DFT results

compound, space group, functional, calculated direct band gap [eV], calculated band-gap energy (incl. SOC) [eV]
C6H5NS4, P2_1/c, HSE06, 3.01, 2.97